Computed values

DFT (PBE) gives a Ga2NP(11-20) slab (No. 156) (5.3 Å film) an ionization energy of 5.4 eV. LAK gives a B2NP(11-20) slab (No. 160) (8.7 Å film) an ionization energy of 5.1 eV. PET-MAD-S 1.6 (machine-learned potential) predicts that a neutral Pt-on-Zn antisite in L12 Pt3Zn (Pm-3m) (32-atom cell, Pt-rich) has a formation energy of -0.1 eV. PET-OMat-S (machine-learned potential) predicts that Zn3CdHg2S6 (No. 1) has a volume of 23 Å³ per atom. DFT (PBE) predicts that a (110)-cut slab of Ta (tantalum metal) (about 14 Å thick, with Au for the outermost Ta) has a density of states within about 0.2 eV of the Fermi level of 1.021 states/eV per atom. r2SCAN meta-GGA predicts that P substituting for S in a sheet of Nb2CS2 (25% P) has a height between the outermost atoms of 5.713 Å, a mean distance from the doped site to its 3 nearest neighbours of 2.540 Å and a change in area per atom of -0.495 %. DFT (PBE) gives the (100) surface of LuZrAu4 (C2/m) (4.4 Å film) a surface energy of 1.2 J/m². DFT (PBEsol) gives the (010) surface of MnFe3 (Cmmm) (5.9 Å film) (remark: doubtful) a mean distance to the nearest neighbour of 2.392 Å, a distance between the film's outermost nuclei of 3.964 Å and a shortest distance between two atoms of 2.341 Å. revPBE gives the (010) surface of BaAu2PbO4 (C2/m) (9.5 Å film) a calculated band gap of 0.0 eV. DFT (PBEsol) predicts that a Fe3Co(100) slab (No. 51) (5.9 Å film) has a calculated band gap of 0.0 eV. SevenNet-0 (machine-learned potential) predicts that PdSi (palladium monosilicide) (No. 129) has a formation energy of -0.5 eV per atom. When PdSi (Pnma) is measured, the formation enthalpy is -54 kJ/mol. DFT (PBEsol) predicts that K5Ca2P3 (No. 139) has a formation energy of -0.6 eV per atom. SevenNet-l3i5 (machine-learned potential) gives Ge4CoSi11 (No. 8) (far pair) an interaction energy of the pair (negative for attraction) of 0.526 eV. PBE+D3(BJ) predicts that PtSTe (No. 156) has a density of states within about 0.4 eV of the Fermi level of 0.271 states/eV per atom. DFT (PBEsol) gives Sn substituting for Ga in GaBAs2 (R3m) (1 in 7) a substitution energy of 1.6 eV. DFT (PBE) gives Ru3Rh (No. 221) a transverse speed of sound in a polycrystal of 4.046 km/s and an elastic Debye temperature of 553.5 K. DFT (PBEsol) predicts that the (11-20) surface of ScP (P63/mmc) (9.2 Å film) has a surface energy of 1.6 J/m². DFT-LDA predicts that Li5Cl3Br2 (No. 166) has a lattice constant a of 3.617 Å, a lattice constant c of 44.20 Å, a density of 2.992 g/cm³, a mean distance to the nearest neighbour of 2.537 Å and a shortest distance between two atoms of 2.516 Å. HSE06@PBE gives a Ge2Si(001) slab (No. 15) (16.2 Å film, hydrogen-capped) an electron affinity of 3.4 eV. DFT-LDA gives TiSiO4 (titanium orthosilicate) (No. 26) (remark: doubtful) an electron effective mass of 2.28 electron masses. DFT (PBE) gives a nanosheet of FePTe3 a mean in-plane Young's modulus of the sheet of 61.37 N/m. r2SCAN meta-GGA gives zirconium on the titanium site (site 2 of 2) in WTi3C4 (No. 166) (1 in 12) a density of states within about 0.4 eV of the Fermi level of 0.257 states/eV per atom. optB88-vdW predicts that a TiGeSi(110) slab (No. 22) (8.4 Å film) (remark: doubtful: it includes the strain energy of another functional's geometry) has a surface energy of 1.9 J/m². DFT (PBE) gives a neutral germanium vacancy defect (3-fold site) in SnSi4C3Ge2 (No. 156) (30-atom cell, from the pure elements) a formation energy of -0.8 eV. DFT (PBEsol) gives a neutral silicon vacancy defect (site 3 of 3) in SnGe2Si3N8 (No. 6) (28-atom cell, from the pure elements) (remark: doubtful) a formation energy of 11.7 eV. PET-OMat-S (machine-learned potential) predicts that chlorine on the sulfur site (site 1 of 3) in Zn4S3Se (No. 156) (1 in 12) has a substitution energy of 0.6 eV. DFT (PBE) predicts that a nanosheet of Li2ReCl6 has a lattice constant a of 6.292 Å and a height between the outermost atoms of 2.727 Å. RPBE gives the (0001) surface of 4H-Ge (P63/mmc) (20.0 Å film, hydrogen-capped) an electron affinity of 3.9 eV. r2SCAN meta-GGA predicts that β-Ti3Au (No. 223) has a lattice constant a of 5.088 Å. In the lab, Ti3Au (Pm-3n) shows a = 5.096 Å (A15, X-ray diffraction). rev-vdW-DF2 gives a nanosheet of PbSnSe3 (No. 160) (2 layers) a calculated band gap of 0.0 eV. MACE-MPA-0 (machine-learned potential) gives Mg2HfGeO6 (Cm) (remark: doubtful: it relaxed to a cell whose proportions differ from the given one's by over 8%) a shear modulus (Hill average) of 42.96 GPa, a Young's modulus (Hill average) of 115.2 GPa, a highest zone-centre vibration of the computed cell of 727.6 cm⁻¹, an energy of mixing from MgGeO3 and MgHfO3 in the C2/m structure of 36.00 meV/atom, a Poisson's ratio (Hill average) of 0.342 and a longitudinal speed of sound in a polycrystal of 5.690 km/s. DFT (PBE) predicts that a δ-AuSn(10-10) slab (No. 194) (11.3 Å film) has a work function of 4.1 eV.